First-principles data

Calculations on an In atom (neighbours O at 2.04, 2.08, 2.18, 2.22 and 2.28 Å; nearest metal Zn at 3.14 Å; 2.27 Å from the defect) at an O vacancy (charge +2; the missing O was bonded to 4 In; nearest metals In at 2.3 Å, In at 2.4 Å, In at 2.5 Å, In at 2.6 Å and Ga at 3.5 Å) in amorphous In-Ga-Zn oxide (In:Ga:Zn = 3:1:2) with LAK ΔSCF on r²SCAN geometries (remark: not checked against measurements; a learned potential made the glass; without the cell's charged background, about 0.2 eV higher per unit of positive charge) yield a ΔBE(In 3d) relative to the In mean in the defect-free film of 0.59 eV. Calculations on an In atom (with a share of the trapped electrons; neighbours O at 2.17, 2.18, 2.23 and 2.28 Å; nearest metal In at 2.90 Å; 1.86 Å from the defect) at an O vacancy holding one H (charge -1; as H on metal; the missing O was bonded to 2 In and 1 Zn; nearest metals In at 1.8 Å, In at 1.9 Å, Zn at 2.2 Å, Ga at 2.8 Å and Ga at 3.0 Å) in amorphous InGaZnO4 with LAK ΔSCF on r²SCAN geometries (remark: not checked against measurements; a learned potential made the glass; the structure isn't a minimum in HSE06; it may ionize in a larger cell; metals trap two of the electrons, and in HSE06 such forms are almost never as stable as charge +1; without the cell's charged background, about 0.2 eV higher per unit of positive charge) yield a ΔBE(In 3d) relative to the In mean in the defect-free film of -0.42 eV. With HSE06 ΔSCF on r²SCAN geometries, we obtain for the nearest metal to an H on metal at interstitial H (charge -1) in amorphous In-Ga oxide (In:Ga = 1:1) (remark: not checked against measurements; a learned potential made the glass; without the cell's charged background, about 0.2 eV higher per unit of positive charge; some sites include a lasting rearrangement of the glass; most sites probably have a lower form) an In 3d XPS binding-energy shift from the element's average in the defect-free film (lowest of 12 sites occupied by In) of -0.84 eV, an In 3d core-level shift (CLS) from the mean In 3d BE of the defect-free film, maximum across the 12 sites that are In of 0.34 eV, an In 3d XPS binding energy shift from the indium average of the defect-free film, mean of the 4 sites coordinated to 4 O and 1 H of -0.12 eV and an In 3d XPS binding energy shift from the indium average of the defect-free film, mean of the 6 sites coordinated to 5 O and 1 H of -0.50 eV. With HSE06 ΔSCF on r²SCAN geometries, we obtain for an In atom (neighbours O at 2.07, 2.11, 2.16 and 2.20 Å; H at 1.79 Å; nearest metal In at 3.36 Å; 1.79 Å from the defect) at interstitial H (charge -1; as H on metal; nearest metals In at 1.8 Å, In at 1.9 Å, In at 3.0 Å, In at 3.1 Å and In at 3.1 Å) in amorphous In-Ga oxide (In:Ga = 3:1) (remark: not checked against measurements; a learned potential made the glass; usually not the lowest form at this charge; without the cell's charged background, about 0.2 eV higher per unit of positive charge) a ΔBE(In 3d) relative to the In mean in the defect-free film of -0.06 eV. With r²SCAN ΔSCF on HSE06 geometries, we obtain for an In atom (bonded to 5 O at 2.12 to 2.31 Å; 2.9 Å from the defect's centre; 3.5 Å into the amorphous In2O3 from the interface) at an O vacancy with 2 N in place of 2 O beside it (charge +6; 0.7 Å into the amorphous In2O3 from the interface) in a stack of amorphous HfO2 on amorphous In2O3 (remark: atoms' shifts narrowly missed their lab check; one small model of the interface; includes a wider rearrangement of the stack; an unsure alignment; atoms move off their sites; the defect has rebonded away from its first site) an In 3d BE shift vs. the same atom without the defect of 1.31 eV. Calculations on an In atom (with a share of the trapped electrons; neighbours O at 2.14, 2.15 and 2.20 Å; nearest metal Zn at 2.71 Å; 1.45 Å from the defect) at an O vacancy (charge 0; the missing O was bonded to 1 In and 3 Zn; nearest metals In at 1.5 Å, Zn at 1.9 Å, Zn at 2.2 Å, Zn at 2.9 Å and Zn at 3.3 Å) in amorphous In-Zn-O with In:Zn = 1:1 with HSE06 ΔSCF on r²SCAN geometries (remark: not checked against measurements; a learned potential made the glass) yield a ΔBE(In 3d) relative to the In mean in the defect-free film of -0.29 eV. Calculations on an In atom (with a share of the trapped electrons; neighbours O at 2.09, 2.20 and 2.21 Å; nearest metal In at 2.80 Å; 2.71 Å from the defect) at interstitial H (charge -1; as a hydroxyl; nearest metals Ga at 2.3 Å, Ga at 2.6 Å, In at 2.7 Å, Ga at 2.8 Å and Ga at 3.1 Å) in amorphous In-Ga-O with In:Ga = 1:5 with HSE06 ΔSCF on r²SCAN geometries (remark: not checked against measurements; a learned potential made the glass; metals trap two of the electrons, and in HSE06 such forms are almost never as stable as charge +1; without the cell's charged background, about 0.2 eV higher per unit of positive charge) yield a ΔBE(In 3d) relative to the In mean in the defect-free film of -0.64 eV. Calculations on an In atom (with a share of the trapped electrons; neighbours O at 2.10, 2.16, 2.18 and 2.20 Å; nearest metal Zn at 3.10 Å; 1.94 Å from the defect) at an O vacancy (charge 0; the missing O was bonded to 3 In and 1 Zn; nearest metals Zn at 1.9 Å, In at 1.9 Å, In at 2.1 Å, In at 2.3 Å and Ga at 3.3 Å) in amorphous In-Ga-Zn oxide (In:Ga:Zn = 2:1:3) with LAK ΔSCF on r²SCAN geometries (remark: not checked against measurements; a learned potential made the glass) yield a ΔBE(In 3d) relative to the In mean in the defect-free film of -0.36 eV. With r²SCAN ΔSCF, we obtain for an In atom (neighbours O at 2.15, 2.17, 2.22 and 2.43 Å; H at 1.73 Å; nearest metal Ga at 3.17 Å; 1.73 Å from the defect) at an O vacancy holding two H (charge 0; as two H on metals; the missing O was bonded to 3 In and 1 Ga; nearest metals Ga at 1.8 Å, In at 2.3 Å, In at 2.4 Å, In at 2.5 Å and In at 3.6 Å) in amorphous In-Ga-Zn-O (In:Ga:Zn = 10:1:1) (remark: not checked against measurements; a learned potential made the glass; includes a lasting rearrangement of the glass) a ΔBE(In 3d) relative to the In mean in the defect-free film of 0.39 eV. Calculations on an In atom (neighbours O at 2.11, 2.13, 2.14, 2.20, 2.22 and 2.41 Å; nearest metal Ga at 2.96 Å) in amorphous In-Ga-Zn-O (In:Ga:Zn = 3:1:1) (defect-free, melt-quenched sample 6) with HSE06 ΔSCF on r²SCAN geometries (remark: not checked against measurements; a learned potential made the glass) yield a ΔBE(In 3d) relative to the In mean in the defect-free film of -0.02 eV. With HSE06 ΔSCF, we obtain for an In atom (bonded to 5 O at 2.04 to 2.35 Å; 2.5 Å from the defect's centre; 4.5 Å into the amorphous InGaZnO4 from the interface) at C on O's site with added H (charge +5; 5.2 Å into the amorphous InGaZnO4 from the interface) in a stack of SiO2 on InGaZnO4 (both amorphous) (remark: atoms' shifts narrowly missed their lab check; one small model of the interface; includes a wider rearrangement of the stack; an unsure alignment; atoms move off their sites) an In 3d BE shift vs. the same atom without the defect of 0.87 eV. Calculations on an In atom (neighbours O at 2.03, 2.04, 2.08, 2.25 and 2.27 Å; nearest metal In at 3.14 Å; 2.27 Å from the defect) at an O vacancy (charge +2; the missing O was bonded to 4 In; nearest metals In at 2.3 Å, In at 2.3 Å, In at 2.5 Å, In at 2.7 Å and Ga at 3.8 Å) in amorphous In-Ga-O with In:Ga = 2:1 with HSE06 ΔSCF on r²SCAN geometries (remark: not checked against measurements; a learned potential made the glass; without the cell's charged background, about 0.2 eV higher per unit of positive charge) yield a ΔBE(In 3d) relative to the In mean in the defect-free film of 0.28 eV.